When monoclinic SrMgZnCuSi$_{2}$ (C2/m, #12) is calculated with HSE06, the computed band gap is 0.00 eV.
When MgCdZn2TeSe3 (Pm) is calculated with GW (G₀W₀@r2SCAN), the computed band gap is 1.49 eV.